First-principles data

DFT (r2SCAN) predicts that ZrTaSi in I4/mmm (+1.5% shear strain between [001] and [100]) (remark: without LO-TO splitting) has a highest zone-center phonon of 352 cm⁻¹.

r²SCAN+D3(BJ)-ATM gives HfCdGa2 in C2/m a volume of 17.7 Å³ per atom.

hybrid DFT (HSE06) gives Au3Ag2 in C2/m a volume of 17.6 Å³ per atom.

DFT (PBEsol) gives In₅Ga₂P₅As₂ in R3m an elastic constant C44 of 29.67 GPa, a Poisson's ratio (Hill average) of 0.282, a Vickers hardness (empirical estimate) of 5.113 GPa, a longitudinal speed of sound in a polycrystal of 4.772 km/s, a transverse speed of sound in a polycrystal of 2.627 km/s and an elastic Debye temperature of 299.7 K.

r²SCAN+SOC predicts that LaAgCu₄ in F4̄3m has a density of states within about 0.2 eV of the Fermi level of 0.508 states/eV per atom.

DFT (PBEsol) gives AgMnO₂ in C2/m (+2% biaxial strain in the (100) plane, other dimensions held) (remark: not the ground state; without LO-TO splitting) a highest zone-center phonon of 553 cm⁻¹.

DFT (LDA) predicts that AgInP₂Se₅S in P1 has a computed band gap of 0.56 eV.

DFT (r2SCAN) predicts that ordered Fr₃SeI₀.₅Br₀.₅ in P6̄m2 (-2% biaxial strain in the (0001) plane) (remark: without LO-TO splitting) has a highest zone-center phonon of 143 cm⁻¹.

DFT (PBEsol) predicts that Al₂BP₃ in P3m1 (at 4.5 GPa) has a lowest optical phonon at the zone centre (negative if imaginary) of 78.61 cm⁻¹, a mean lattice thermal conductivity at 300 K of 35.21 W/(m K), a lattice thermal conductivity across the c axis at 300 K of 37.89 W/(m K), a lattice thermal conductivity along the c axis at 300 K of 29.85 W/(m K) and a mean lattice thermal conductivity at 300 K with a single isotope of each element of 35.41 W/(m K).

optPBE-vdW gives NiSiGe in F4̄3m an elastic constant C44 of 38.68 GPa, a Drude plasma energy (mean over directions) of 6.283 eV, a resistivity times mean free path, ρλ (mean over directions) of 10.56 10⁻¹⁶ Ω m², a Poisson's ratio (Hill average) of 0.366, a longitudinal speed of sound in a polycrystal of 5.162 km/s and a transverse speed of sound in a polycrystal of 2.376 km/s.

DFT (PBEsol) predicts that MgYAlSn₂ in P3m1 has a density of states within about 0.2 eV of the Fermi level of 0.203 states/eV per atom, a shear modulus (Hill average) of 28.96 GPa, a Young's modulus (Hill average) of 74.34 GPa, an elastic constant C11 of 98.92 GPa, an elastic constant C12 of 40.93 GPa and an elastic constant C13 of 36.70 GPa.

PET-OMat-S (machine-learned potential) gives Fe₃MnCo₂ in Cmmm a lowest optical phonon at the zone centre (negative if imaginary) of 180.2 cm⁻¹.

DFT (PBEsol) gives ordered Mg₀.₅Zn₀.₅PbAs₂ in I4̄ (remark: without LO-TO splitting) a highest zone-center phonon of 298 cm⁻¹.

DFT (PBEsol) gives Sc₃AuO₆ in P1̄ a static dielectric constant of 19.3.

DFT (PBEsol) predicts that Sc₄PtIr₃ in I4/mmm has a formation energy of -1.04 eV per atom.

LAK gives ordered In₀.₂Al₀.₈P in R3m (remark: doubtful: it includes the strain energy of another functional's geometry) a formation energy of -0.68 eV per atom.